r2SCAN run on V9S16 (space group C2/m) finished: density = 2.89 g/cm³, energy above competing phases = 43 meV/atom, cohesive energy = 4.66 eV/atom, states at Fermi level = 0.25 per eV per atom
r2SCAN run on ScAlGeO5 (space group Pbam) finished: density = 4.71 g/cm³, energy above competing phases = 32 meV/atom, cohesive energy = 6.12 eV/atom
r2SCAN run on Hf6O11F2 (space group P-1) finished: density = 9.79 g/cm³, energy above competing phases = 50 meV/atom, cohesive energy = 7.53 eV/atom
r2SCAN run on Li2PdAl (space group P4_2/mmc) finished: density = 4.36 g/cm³, energy above competing phases = 2 meV/atom, cohesive energy = 3.24 eV/atom, states at Fermi level = 0.28 per eV per atom
r2SCAN run on Y3Ga3V2O12 (space group Ia-3d) finished: density = 5.45 g/cm³, energy above competing phases = -7 meV/atom, cohesive energy = 6.17 eV/atom
PBEsol run on B2 ScPt (space group Pm-3m) finished: density = 11.51 g/cm³, energy above competing phases = 7 meV/atom, states at Fermi level = 0.63 per eV per atom
rev-vdW-DF2 run on TlI-type silver chloride (space group Cmcm) finished: density = 5.90 g/cm³, energy above competing phases = 21 meV/atom [experiment: AgCl (cerargyrite, Fm-3m): density 5.55 g/cm³ (298 K)]
r2SCAN run on KSc4As3Te2 (space group P6_3/mmc) finished: density = 4.71 g/cm³, energy above competing phases = 46 meV/atom, cohesive energy = 4.52 eV/atom, states at Fermi level = 0.13 per eV per atom